Computed values

Crystal; Symmetry; Case; Method; Average nearest-neighbour interatomic distance [Å]; Geometric slab thickness excluding atomic radii [Å]; Shortest interatomic distance d_min [Å]
sodium bismuth sulfide NaBiS2; R-3m; (11-20) surface, 6.1 Å thin film; DFT (PBEsol); 2.757; 3.861; 2.693
M'-type YTaO4(010) slab; -; 5.4 Å thin film; DFT (PBEsol); 1.942; 4.522; 1.837